DFT results

1. the gas-phase ion-pair formation e⁻ + GeCl2(CO) → GeCl2⁻ + CO⁺ + e⁻: ωB97M-V//ωB97X-D3(BJ) (remark: not checked against measurements) thermochemical threshold E_th(0 K) 12.91 eV
2. fragmentation of a free YI molecule into Y⁺ + I⁻ by inelastic electron scattering: B2GP-PLYP-D3(BJ)//ωB97X-D3(BJ) (remark: not checked against measurements; a ground state's spin is unsure) thermochemical threshold E_th(0 K) 7.07 eV
3. the gas-phase dissociative ionization e⁻ + AuCl(CO) → AuCl⁺ + CO + 2 e⁻: ωB97M-V//ωB97X-D3(BJ) (remark: not checked against measurements) thermochemical threshold E_th(0 K) 12.43 eV
4. BCl3⁻ formation through loss of neutral H2O in DEA to gaseous BCl3(OH2): ωB97M-V//ωB97X-D3(BJ) (remark: not checked against measurements) thermochemical threshold E_th(0 K) -0.17 eV
5. gas-phase dissociative ionization e⁻ + InF3(PMe3) → InF3⁺ + PMe3 + 2 e⁻: ωB97M-V//ωB97X-D3(BJ) (remark: not checked against measurements) thermochemical threshold E_th(0 K) 14.54 eV
6. the gas-phase dissociative electron attachment e⁻ + SiCl2(C2H4) → SiCl(C2H4) + Cl⁻: PBE0-D3(BJ)//ωB97X-D3(BJ) (remark: not checked against measurements) thermochemical threshold E_th(0 K) 0.99 eV
7. gas-phase DEA channel Mo(NH2)2 + e⁻ → Mo(NH2) + NH2⁻: r²SCAN-D4//ωB97X-D3(BJ) (remark: not checked against measurements; a structure keeps a stray imaginary mode) thermochemical threshold E_th(0 K) 2.95 eV
8. gas-phase DEA reaction SiFCl2I + e⁻ → SiCl2I⁻ + F: PBE0-D3(BJ)//ωB97X-D3(BJ) (remark: not checked against measurements) thermochemical threshold E_th(0 K) 3.23 eV